coherent Rh(111)/Ru(0001) interface doped with Al, area per solute 0.75 nm², surface cell ratio 1:1, relative rotation 0°, residual Ru strain -0.6% / -0.6% | RPBE (remark: not checked against measurements; an idealized interface, with no sites tried inside the Ru) | lowest segregation energy, referenced to a substitutional site in bulk Rh (negative values favour segregation): 0.04 eV
Zr-doped Σ3 (112)[1-10] symmetric tilt grain boundary of fcc Rh, solute on the Rh site 1.4 Å away from the interface plane, boundary area of 0.71 nm² per solute atom | r²SCAN (remark: this method missed its lab check) | energy change on moving the solute from a substitutional site in bulk Rh to the segregation site: 0.06 eV
W at the CSL interface of Rh(111) with two graphene layers, one solute in every 0.81 nm², 13:16 surface cells coincident, 13.9° twist, graphene lattice strained by -1.6% and -1.6% | rev-vdW-DF2 (remark: not checked against measurements; an idealized interface, with no sites tried inside the graphene) | lowest segregation energy, referenced to a substitutional site in bulk Rh (negative values favour segregation): -0.38 eV